{"formula": "bare Pt(111)", "case": "ordered monolayer of the phosphonic acid C18H39O3P (R-PO(OH)2 → RPO3* + H2, R = octadecyl), 4.28 molecules per nm², 2 per cell", "xc": "rev-vdW-DF2", "remark": "this kind of calculation missed its lab check; such changes were mostly too negative", "change in work function on coating [eV]": -1.56}